Computed values

When F_O (site 4 of 6) in trigonal La3YO6 (space group P3m1) (1 out of 18) is calculated with SevenNet-l3i5 (machine-learned potential), the substitution energy E_sub is -0.20 eV. We ran MACE-MPA-0 (machine-learned potential) on In_Ge in rhombohedral Mg2SnGeO6 (space group R3) (1 out of 4) and found that its substitution energy E_sub is 1.73 eV.